First-principles data

Cs2Sn2Te2Se in C2/m
functional: r2SCAN+rVV10 shifted to the HSE06 gap
refractive index n (λ → ∞): 3.05
clamped-ion dielectric permittivity ε(∞): 9.33
index of refraction n for 589 nm light: 3.26
birefringence Δn at long wavelengths: 0.410
birefringence at a wavelength of 589 nm: 2.128
direct optical absorption onset E_onset at 1 μm⁻¹: 0.89 eV

KGaH3BP2O10 in C2/c
functional: r2SCAN
volume per atom: 10.2 Å3/atom

Sr2CaPt9 in R-3m
functional: r2SCAN
Pt–Pt nearest-neighbor distance: 2.67 Å
minimum Sr–Pt interatomic distance: 3.13 Å
minimum Ca–Pt interatomic distance: 3.14 Å

GdCmZr2O7 in Imma
functional: r2SCAN
energy above the convex hull: 10 meV per atom
cohesive energy: 7.26 eV/atom
crystal density: 7.74 g cm⁻³
net magnetic moment: 0.00 μB per formula unit
energy of formation including the spin-orbit interaction: -3.695 eV/atom

Ba4Pd in I4/mmm
functional: r2SCAN+rVV10
Ba 5p orbital occupancy per atom: 6.0
occupied Ba 5p band center relative to the Fermi level: -14.47 eV
Pd 4d orbital occupancy per atom: 9.7
occupied Pd 4d band center relative to the Fermi level: -3.04 eV

Ho2CrO6 in C2/c
functional: r2SCAN
density-of-states mass of conduction electrons: 5.9 m_e
effective density of states at the conduction band edge at 300 K: 3.6e+20 per cm³
gap to the next-higher conduction band: 0.04 eV
hole effective mass m_p*: 2.9 m_e
m*_DOS,h: 7.5 m_e
effective density of states in the valence band at 300 K: 5.2e+20 per cm³

Ta2Al4C5 in R-3m
functional: r2SCAN
hyperbolic window width: 0.97 eV
mean ε2 over 800–2500 nm (interband only, no Drude term): 9.5

La6CO2N2 in C2/m
functional: HSE06
calculated E_g: 0.00 eV

Ta6FeAl in Pm-3
functional: r2SCAN
Ta–Ta nearest-neighbor distance: 2.53 Å
minimum Ta–Fe interatomic distance: 2.86 Å
minimum Ta–Al interatomic distance: 2.88 Å

Zr6RuIn2 in P-62m
functional: r2SCAN
mean ε2 over 800–2500 nm (interband only, no Drude term): 37

SrLaIr2Ga2 in P-3m1
functional: r2SCAN
mean Bader effective charge Q_B of Sr: 1.40 e
mean Bader effective charge Q_B of La: 1.55 e
mean Bader effective charge Q_B of Ir: -1.56 e
mean Bader effective charge Q_B of Ga: 0.09 e

Cu2Sb-type dimanganese antimonide
functional: r2SCAN
calculated band gap including spin-orbit coupling: 0.00 eV